Simulation summary

[ωB97M-V//ωB97X-D3(BJ)] gas-phase dissociative ionization e⁻ + SiMe2(OMe)2 → SiMe(OMe)2 + CH3⁺ + 2 e⁻ (remark: not checked against measurements): thermochemical threshold at 0 K = 13.90 eV